| Formula | System | Method | Remark | Hopping distance for the barrier crossing [Å] | Maximum host-atom displacement between the endpoints of the migration step [Å] | Single-jump Ea from the less stable side (coarser settings) [eV] | Hopping barrier for that one jump from its deeper minimum, using coarser settings [eV] |
|---|---|---|---|---|---|---|---|
| densified glassy SiO2 | one CO2 molecule, at the limiting constriction of one model cell, a ring with 10 Si and 10 O, centered 1.97 Å from the closest atom of the gas-free glass, tightest contact O–O at 2.47 Å | r2SCAN+rVV10 | the glass is a bond-switching model | 1.5 | 0.6 | 0.22 | 0.45 |